DFT results

GGA-PBE run on InGa₂P₃ (Cmc2₁, No. 36), +1% uniaxial strain along [100] finished: harmonic average of the effective mass of holes over crystal directions = 0.205 m_0, total energy per atom referenced to zero strain = 0.714 meV atom⁻¹, uniaxial tensile stress (negative in compression) = 1.093 GPa